DFT results

When the (010) orthorhombic Ag2SnSe3 surface [Cmc21] (11.0 Å thick film) is calculated with PBEsol, the ionization potential is 5.38 eV.